DFT results

non-crystalline In-Zn oxide of metal composition In:Zn = 5:1, O atom (of those within 4 Å) whose 1s level changes most at an O vacancy (charge 0) by HSE06 on r2SCAN geometries (remark: such values missed their lab check; a learned potential made the glass; most sites may ionize in a larger cell; some sites aren't minima in HSE06; some sites include a lasting rearrangement of the glass) -> size of the quadrupole coupling C_Q of ¹⁷O (mean over 6 sites) 4.11 MHz, size of the quadrupole coupling C_Q of ¹⁷O (lowest of 6 sites) 0.60 MHz, size of the quadrupole coupling C_Q of ¹⁷O (highest of 6 sites) 5.80 MHz, scatter (1σ) of the size of the quadrupole coupling C_Q of ¹⁷O (over 6 sites) 1.95 MHz
In-Ga-Zn oxide (amorphous, 5:1:6 metal atomic ratio), O atom (of those within 4 Å) whose 1s level changes most at an O vacancy holding one H (charge +1) by LAK on r2SCAN geometries (remark: such values missed their lab check; a learned potential made the glass; some sites include a lasting rearrangement of the glass) -> size of the quadrupole coupling C_Q of ¹⁷O (mean over 12 sites) 2.80 MHz, size of the quadrupole coupling C_Q of ¹⁷O (lowest of 12 sites) 1.51 MHz, size of the quadrupole coupling C_Q of ¹⁷O (highest of 12 sites) 4.95 MHz, scatter (1σ) of the size of the quadrupole coupling C_Q of ¹⁷O (over 12 sites) 1.06 MHz
In-Ga-Zn oxide (amorphous, 3:1:2 metal atomic ratio), O atom (of those within 4 Å) whose 1s level changes most at an O vacancy (charge +2) by HSE06 on r2SCAN geometries (remark: such values missed their lab check; a learned potential made the glass; some sites include a lasting rearrangement of the glass) -> size of the quadrupole coupling C_Q of ¹⁷O (mean over 21 sites) 3.90 MHz, size of the quadrupole coupling C_Q of ¹⁷O (lowest of 21 sites) 2.09 MHz, size of the quadrupole coupling C_Q of ¹⁷O (highest of 21 sites) 6.38 MHz, scatter (1σ) of the size of the quadrupole coupling C_Q of ¹⁷O (over 21 sites) 1.34 MHz, size of the quadrupole coupling C_Q of ¹⁷O (mean over the 3 sites where it's bonded to 2 In, 1 Ga and 1 Zn) 3.33 MHz, size of the quadrupole coupling C_Q of ¹⁷O (mean over the 3 sites where it's bonded to 2 In and 2 Zn) 2.83 MHz
low-density non-crystalline InGaZnO4 (mass density 5.53 g/cm³), O atom (of those within 4 Å) whose 1s level changes most at an O vacancy (charge 0) by LAK on r2SCAN geometries (remark: such values missed their lab check; a learned potential made the glass; some sites may ionize in a larger cell; some sites include a lasting rearrangement of the glass) -> size of the quadrupole coupling C_Q of ¹⁷O (mean over 31 sites) 4.03 MHz, size of the quadrupole coupling C_Q of ¹⁷O (lowest of 31 sites) 1.91 MHz, size of the quadrupole coupling C_Q of ¹⁷O (highest of 31 sites) 5.71 MHz, scatter (1σ) of the size of the quadrupole coupling C_Q of ¹⁷O (over 31 sites) 0.89 MHz, size of the quadrupole coupling C_Q of ¹⁷O (mean over the 5 sites where it's bonded to 2 Ga and 1 Zn) 4.61 MHz, size of the quadrupole coupling C_Q of ¹⁷O (mean over the 4 sites where it's bonded to 2 In and 1 Ga) 4.35 MHz
In-Ga-Zn oxide (amorphous, 4:1:1 metal atomic ratio), hydroxyl's O at interstitial H (charge -1; with two electrons trapped on metals) by r2SCAN (remark: such values missed their lab check; a learned potential made the glass; some sites may ionize in a larger cell; some sites aren't minima in HSE06; some sites include a lasting rearrangement of the glass; most sites are probably less stable than at charge +1) -> size of the quadrupole coupling C_Q of ¹⁷O (mean over the 4 sites where it's bonded to 3 In) 5.51 MHz, size of the quadrupole coupling C_Q of ¹⁷O (mean over the 3 sites where it's bonded to 1 In and 1 Ga) 6.39 MHz
In-Ga-Zn oxide (amorphous, 1:1:2 metal atomic ratio), O atom (of those within 4 Å) whose 1s level changes most at an O vacancy (charge 0) by HSE06 on r2SCAN geometries (remark: such values missed their lab check; a learned potential made the glass; some sites may ionize in a larger cell; some sites aren't minima in HSE06; some sites include a lasting rearrangement of the glass) -> size of the quadrupole coupling C_Q of ¹⁷O (mean over 21 sites) 2.99 MHz, size of the quadrupole coupling C_Q of ¹⁷O (lowest of 21 sites) 0.90 MHz, size of the quadrupole coupling C_Q of ¹⁷O (highest of 21 sites) 5.91 MHz, scatter (1σ) of the size of the quadrupole coupling C_Q of ¹⁷O (over 21 sites) 1.27 MHz, size of the quadrupole coupling C_Q of ¹⁷O (mean over the 4 sites where it's bonded to 1 In, 1 Ga and 2 Zn) 2.93 MHz, size of the quadrupole coupling C_Q of ¹⁷O (mean over the 3 sites where it's bonded to 1 In and 3 Zn) 1.33 MHz
In-Ga-Zn oxide (amorphous, 10:1:1 metal atomic ratio), O atom (of those within 4 Å) whose 1s level changes most at an O vacancy holding two H (charge 0) by HSE06 on r2SCAN geometries (remark: such values missed their lab check; a learned potential made the glass) -> size of the quadrupole coupling C_Q of ¹⁷O (mean over 4 sites) 3.65 MHz, size of the quadrupole coupling C_Q of ¹⁷O (lowest of 4 sites) 2.05 MHz, size of the quadrupole coupling C_Q of ¹⁷O (highest of 4 sites) 6.52 MHz, scatter (1σ) of the size of the quadrupole coupling C_Q of ¹⁷O (over 4 sites) 2.10 MHz
amorphous In-Zn oxide (In:Zn = 2:1), O atom (of those within 4 Å) whose 1s level changes most at an O vacancy (charge 0) by LAK on r2SCAN geometries (remark: such values missed their lab check; a learned potential made the glass; some sites may ionize in a larger cell) -> size of the quadrupole coupling C_Q of ¹⁷O (mean over 5 sites) 3.47 MHz, size of the quadrupole coupling C_Q of ¹⁷O (lowest of 5 sites) 1.39 MHz, size of the quadrupole coupling C_Q of ¹⁷O (highest of 5 sites) 5.24 MHz, scatter (1σ) of the size of the quadrupole coupling C_Q of ¹⁷O (over 5 sites) 1.63 MHz
In-Ga-Zn oxide (amorphous, 2:1:1 metal atomic ratio), hydroxyl's O at an O vacancy holding two H (charge +2) by HSE06 on r2SCAN geometries (remark: such values missed their lab check; a learned potential made the glass; some sites include a lasting rearrangement of the glass) -> size of the quadrupole coupling C_Q of ¹⁷O (mean over 7 sites) 5.83 MHz, size of the quadrupole coupling C_Q of ¹⁷O (lowest of 7 sites) 4.64 MHz, size of the quadrupole coupling C_Q of ¹⁷O (highest of 7 sites) 6.67 MHz, scatter (1σ) of the size of the quadrupole coupling C_Q of ¹⁷O (over 7 sites) 0.84 MHz
In-Ga-Zn oxide (amorphous, 2:3:1 metal atomic ratio), O atom (of those within 4 Å) whose 1s level changes most at an O vacancy (charge 0) by r2SCAN (remark: such values missed their lab check; a learned potential made the glass; some sites may ionize in a larger cell) -> size of the quadrupole coupling C_Q of ¹⁷O (mean over 7 sites) 4.09 MHz, size of the quadrupole coupling C_Q of ¹⁷O (lowest of 7 sites) 2.96 MHz, size of the quadrupole coupling C_Q of ¹⁷O (highest of 7 sites) 5.63 MHz, scatter (1σ) of the size of the quadrupole coupling C_Q of ¹⁷O (over 7 sites) 0.93 MHz
non-crystalline Ga-Zn oxide of metal composition Ga:Zn = 1:2, hydroxyl's O at interstitial H (charge -1; with two electrons trapped on metals) by LAK on r2SCAN geometries (remark: such values missed their lab check; a learned potential made the glass; some sites may ionize in a larger cell; some sites include a lasting rearrangement of the glass; most sites are probably less stable than at charge +1) -> size of the quadrupole coupling C_Q of ¹⁷O (mean over 8 sites) 5.74 MHz, size of the quadrupole coupling C_Q of ¹⁷O (lowest of 8 sites) 3.00 MHz, size of the quadrupole coupling C_Q of ¹⁷O (highest of 8 sites) 6.81 MHz, scatter (1σ) of the size of the quadrupole coupling C_Q of ¹⁷O (over 8 sites) 1.27 MHz
In-Ga-Zn oxide (amorphous, 1:3:2 metal atomic ratio), hydroxyl's O at interstitial H (charge -1; with two electrons trapped on metals) by HSE06 on r2SCAN geometries (remark: such values missed their lab check; a learned potential made the glass; some sites may ionize in a larger cell; some sites include a lasting rearrangement of the glass; most sites are probably less stable than at charge +1) -> size of the quadrupole coupling C_Q of ¹⁷O (mean over 21 sites) 5.84 MHz, size of the quadrupole coupling C_Q of ¹⁷O (lowest of 21 sites) 2.19 MHz, size of the quadrupole coupling C_Q of ¹⁷O (highest of 21 sites) 7.24 MHz, scatter (1σ) of the size of the quadrupole coupling C_Q of ¹⁷O (over 21 sites) 1.23 MHz, size of the quadrupole coupling C_Q of ¹⁷O (mean over the 7 sites where it's bonded to 1 Ga and 1 Zn) 6.37 MHz, size of the quadrupole coupling C_Q of ¹⁷O (mean over the 3 sites where it's bonded to 1 In, 1 Ga and 1 Zn) 4.57 MHz
In-Ga-Zn oxide (amorphous, 1:1:4 metal atomic ratio), hydroxyl's O at interstitial H (charge +1) by HSE06 on r2SCAN geometries (remark: such values missed their lab check; a learned potential made the glass; some sites include a lasting rearrangement of the glass) -> size of the quadrupole coupling C_Q of ¹⁷O (mean over 15 sites) 5.08 MHz, size of the quadrupole coupling C_Q of ¹⁷O (lowest of 15 sites) 3.93 MHz, size of the quadrupole coupling C_Q of ¹⁷O (highest of 15 sites) 7.29 MHz, scatter (1σ) of the size of the quadrupole coupling C_Q of ¹⁷O (over 15 sites) 0.87 MHz, size of the quadrupole coupling C_Q of ¹⁷O (mean over the 3 sites where it's bonded to 1 Ga and 2 Zn) 5.09 MHz, size of the quadrupole coupling C_Q of ¹⁷O (mean over the 4 sites where it's bonded to 1 In and 2 Zn) 4.64 MHz
non-crystalline In-Zn oxide of metal composition In:Zn = 1:3, O atom (of those within 4 Å) whose 1s level changes most at interstitial H (charge -1) by HSE06 on r2SCAN geometries (remark: such values missed their lab check; a learned potential made the glass; some sites include a lasting rearrangement of the glass; most sites probably have a lower form) -> size of the quadrupole coupling C_Q of ¹⁷O (mean over 16 sites) 2.66 MHz, size of the quadrupole coupling C_Q of ¹⁷O (lowest of 16 sites) 0.80 MHz, size of the quadrupole coupling C_Q of ¹⁷O (highest of 16 sites) 5.02 MHz, scatter (1σ) of the size of the quadrupole coupling C_Q of ¹⁷O (over 16 sites) 1.24 MHz, size of the quadrupole coupling C_Q of ¹⁷O (mean over the 5 sites where it's bonded to 2 In and 2 Zn) 2.07 MHz, size of the quadrupole coupling C_Q of ¹⁷O (mean over the 8 sites where it's bonded to 1 In and 3 Zn) 2.59 MHz
amorphous Ga-Zn oxide (Ga:Zn = 2:1), O atom (of those within 4 Å) whose 1s level changes most at interstitial H (charge -1) by HSE06 on r2SCAN geometries (remark: such values missed their lab check; a learned potential made the glass; most sites include a lasting rearrangement of the glass; most sites probably have a lower form) -> size of the quadrupole coupling C_Q of ¹⁷O (mean over 6 sites) 4.43 MHz, size of the quadrupole coupling C_Q of ¹⁷O (lowest of 6 sites) 3.06 MHz, size of the quadrupole coupling C_Q of ¹⁷O (highest of 6 sites) 5.38 MHz, scatter (1σ) of the size of the quadrupole coupling C_Q of ¹⁷O (over 6 sites) 1.06 MHz
non-crystalline In-Ga oxide of metal composition In:Ga = 3:1, hydroxyl's O at interstitial H (charge -1; with two electrons trapped on metals) by LAK on r2SCAN geometries (remark: such values missed their lab check; a learned potential made the glass; most sites may ionize in a larger cell; some sites aren't minima in HSE06; some sites include a lasting rearrangement of the glass; most sites are probably less stable than at charge +1) -> size of the quadrupole coupling C_Q of ¹⁷O (mean over 15 sites) 5.76 MHz, size of the quadrupole coupling C_Q of ¹⁷O (lowest of 15 sites) 1.40 MHz, size of the quadrupole coupling C_Q of ¹⁷O (highest of 15 sites) 7.72 MHz, scatter (1σ) of the size of the quadrupole coupling C_Q of ¹⁷O (over 15 sites) 1.55 MHz, size of the quadrupole coupling C_Q of ¹⁷O (mean over the 6 sites where it's bonded to 2 In) 6.45 MHz, size of the quadrupole coupling C_Q of ¹⁷O (mean over the 5 sites where it's bonded to 3 In) 4.44 MHz
amorphous In-Ga oxide (In:Ga = 1:1), hydroxyl's O at an O vacancy holding two H (charge +2) by LAK on r2SCAN geometries (remark: such values missed their lab check; a learned potential made the glass; some sites aren't minima in HSE06) -> size of the quadrupole coupling C_Q of ¹⁷O (mean over 4 sites) 6.06 MHz, size of the quadrupole coupling C_Q of ¹⁷O (lowest of 4 sites) 5.42 MHz, size of the quadrupole coupling C_Q of ¹⁷O (highest of 4 sites) 7.56 MHz, scatter (1σ) of the size of the quadrupole coupling C_Q of ¹⁷O (over 4 sites) 1.01 MHz
In-Ga-Zn oxide (amorphous, 2:1:3 metal atomic ratio), hydroxyl's O at interstitial H (charge -1; with two electrons trapped on metals) by HSE06 on r2SCAN geometries (remark: such values missed their lab check; a learned potential made the glass; most sites may ionize in a larger cell; most sites include a lasting rearrangement of the glass; most sites are probably less stable than at charge +1) -> size of the quadrupole coupling C_Q of ¹⁷O (mean over 8 sites) 4.32 MHz, size of the quadrupole coupling C_Q of ¹⁷O (lowest of 8 sites) 1.45 MHz, size of the quadrupole coupling C_Q of ¹⁷O (highest of 8 sites) 6.64 MHz, scatter (1σ) of the size of the quadrupole coupling C_Q of ¹⁷O (over 8 sites) 1.90 MHz
amorphous Ga-Zn oxide (Ga:Zn = 5:1), hydroxyl's O at interstitial H (charge +1) by LAK on r2SCAN geometries (remark: such values missed their lab check; a learned potential made the glass; some sites include a lasting rearrangement of the glass) -> size of the quadrupole coupling C_Q of ¹⁷O (mean over 8 sites) 6.19 MHz, size of the quadrupole coupling C_Q of ¹⁷O (lowest of 8 sites) 4.05 MHz, size of the quadrupole coupling C_Q of ¹⁷O (highest of 8 sites) 7.67 MHz, scatter (1σ) of the size of the quadrupole coupling C_Q of ¹⁷O (over 8 sites) 1.11 MHz
non-crystalline Ga-Zn oxide of metal composition Ga:Zn = 1:5, hydroxyl's O at interstitial H (charge +1) by HSE06 on r2SCAN geometries (remark: such values missed their lab check; a learned potential made the glass; some sites include a lasting rearrangement of the glass) -> size of the quadrupole coupling C_Q of ¹⁷O (mean over 8 sites) 5.88 MHz, size of the quadrupole coupling C_Q of ¹⁷O (lowest of 8 sites) 4.38 MHz, size of the quadrupole coupling C_Q of ¹⁷O (highest of 8 sites) 6.72 MHz, scatter (1σ) of the size of the quadrupole coupling C_Q of ¹⁷O (over 8 sites) 0.97 MHz
non-crystalline In-Zn oxide of metal composition In:Zn = 1:1, hydroxyl's O at an O vacancy holding two H (charge +2) by LAK on r2SCAN geometries (remark: such values missed their lab check; a learned potential made the glass; some sites aren't minima in HSE06) -> size of the quadrupole coupling C_Q of ¹⁷O (mean over 4 sites) 5.27 MHz, size of the quadrupole coupling C_Q of ¹⁷O (lowest of 4 sites) 4.24 MHz, size of the quadrupole coupling C_Q of ¹⁷O (highest of 4 sites) 5.95 MHz, scatter (1σ) of the size of the quadrupole coupling C_Q of ¹⁷O (over 4 sites) 0.81 MHz
In-Ga-Zn oxide (amorphous, 4:2:3 metal atomic ratio), hydroxyl's O at interstitial H (charge +1) by HSE06 on r2SCAN geometries (remark: such values missed their lab check; a learned potential made the glass; some sites aren't minima in HSE06; some sites include a lasting rearrangement of the glass) -> size of the quadrupole coupling C_Q of ¹⁷O (mean over 23 sites) 5.25 MHz, size of the quadrupole coupling C_Q of ¹⁷O (lowest of 23 sites) 3.23 MHz, size of the quadrupole coupling C_Q of ¹⁷O (highest of 23 sites) 6.84 MHz, scatter (1σ) of the size of the quadrupole coupling C_Q of ¹⁷O (over 23 sites) 1.08 MHz, size of the quadrupole coupling C_Q of ¹⁷O (mean over the 6 sites where it's bonded to 2 In and 1 Zn) 4.84 MHz, size of the quadrupole coupling C_Q of ¹⁷O (mean over the 3 sites where it's bonded to 3 In) 5.83 MHz
In-Ga-Zn oxide (amorphous, 1:3:6 metal atomic ratio), hydroxyl's O at interstitial H (charge +1) by LAK on r2SCAN geometries (remark: such values missed their lab check; a learned potential made the glass; some sites aren't minima in HSE06; some sites include a lasting rearrangement of the glass) -> size of the quadrupole coupling C_Q of ¹⁷O (mean over 15 sites) 5.60 MHz, size of the quadrupole coupling C_Q of ¹⁷O (lowest of 15 sites) 3.03 MHz, size of the quadrupole coupling C_Q of ¹⁷O (highest of 15 sites) 7.47 MHz, scatter (1σ) of the size of the quadrupole coupling C_Q of ¹⁷O (over 15 sites) 1.44 MHz, size of the quadrupole coupling C_Q of ¹⁷O (mean over the 3 sites where it's bonded to 1 Ga and 1 Zn) 6.65 MHz, size of the quadrupole coupling C_Q of ¹⁷O (mean over the 3 sites where it's bonded to 1 In and 2 Zn) 4.73 MHz
In-Ga-Zn oxide (amorphous, 2:2:1 metal atomic ratio), hydroxyl's O at interstitial H (charge -1; with two electrons trapped on metals) by LAK on r2SCAN geometries (remark: such values missed their lab check; a learned potential made the glass; some sites may ionize in a larger cell; some sites aren't minima in HSE06; some sites include a lasting rearrangement of the glass; most sites are probably less stable than at charge +1) -> size of the quadrupole coupling C_Q of ¹⁷O (mean over the 5 sites where it's bonded to 2 In and 1 Zn) 5.22 MHz, size of the quadrupole coupling C_Q of ¹⁷O (mean over the 6 sites where it's bonded to 3 In) 5.08 MHz, size of the quadrupole coupling C_Q of ¹⁷O (mean over the 4 sites where it's bonded to 1 In and 1 Ga) 6.15 MHz, size of the quadrupole coupling C_Q of ¹⁷O (mean over the 4 sites where it's bonded to 1 In, 1 Ga and 1 Zn) 5.62 MHz
In-Ga-Zn oxide (amorphous, 2:1:2 metal atomic ratio), O atom (of those within 4 Å) whose 1s level changes most at interstitial H (charge -1) by HSE06 on r2SCAN geometries (remark: such values missed their lab check; a learned potential made the glass; some sites aren't minima in HSE06; some sites include a lasting rearrangement of the glass; most sites probably have a lower form) -> size of the quadrupole coupling C_Q of ¹⁷O (mean over the 3 sites where it's bonded to 1 In and 3 Zn) 3.03 MHz
non-crystalline In-Ga oxide of metal composition In:Ga = 2:1, O atom (of those within 4 Å) whose 1s level changes most at an O vacancy (charge 0) by LAK on r2SCAN geometries (remark: such values missed their lab check; a learned potential made the glass; some sites may ionize in a larger cell; some sites include a lasting rearrangement of the glass) -> size of the quadrupole coupling C_Q of ¹⁷O (mean over 6 sites) 4.01 MHz, size of the quadrupole coupling C_Q of ¹⁷O (lowest of 6 sites) 2.22 MHz, size of the quadrupole coupling C_Q of ¹⁷O (highest of 6 sites) 5.04 MHz, scatter (1σ) of the size of the quadrupole coupling C_Q of ¹⁷O (over 6 sites) 1.04 MHz
Ga2O3 in the amorphous state, O atom (of those within 4 Å) whose 1s level changes most at an O vacancy holding two H (charge 0) by r2SCAN (remark: such values missed their lab check; a learned potential made the glass) -> size of the quadrupole coupling C_Q of ¹⁷O (mean over 4 sites) 5.75 MHz, size of the quadrupole coupling C_Q of ¹⁷O (lowest of 4 sites) 5.13 MHz, size of the quadrupole coupling C_Q of ¹⁷O (highest of 4 sites) 6.49 MHz, scatter (1σ) of the size of the quadrupole coupling C_Q of ¹⁷O (over 4 sites) 0.58 MHz
In-Ga-Zn oxide (amorphous, 3:2:1 metal atomic ratio), hydroxyl's O at interstitial H (charge -1; with two electrons trapped on metals) by LAK on r2SCAN geometries (remark: such values missed their lab check; a learned potential made the glass; some sites may ionize in a larger cell; some sites include a lasting rearrangement of the glass; most sites are probably less stable than at charge +1) -> size of the quadrupole coupling C_Q of ¹⁷O (mean over 8 sites) 5.76 MHz, size of the quadrupole coupling C_Q of ¹⁷O (lowest of 8 sites) 4.28 MHz, size of the quadrupole coupling C_Q of ¹⁷O (highest of 8 sites) 6.58 MHz, scatter (1σ) of the size of the quadrupole coupling C_Q of ¹⁷O (over 8 sites) 0.87 MHz
In-Ga-Zn oxide (amorphous, 1:2:1 metal atomic ratio), O atom (of those within 4 Å) whose 1s level changes most at an O vacancy (charge +2) by HSE06 on r2SCAN geometries (remark: such values missed their lab check; a learned potential made the glass; some sites include a lasting rearrangement of the glass) -> size of the quadrupole coupling C_Q of ¹⁷O (mean over 16 sites) 4.23 MHz, size of the quadrupole coupling C_Q of ¹⁷O (lowest of 16 sites) 1.79 MHz, size of the quadrupole coupling C_Q of ¹⁷O (highest of 16 sites) 6.08 MHz, scatter (1σ) of the size of the quadrupole coupling C_Q of ¹⁷O (over 16 sites) 1.41 MHz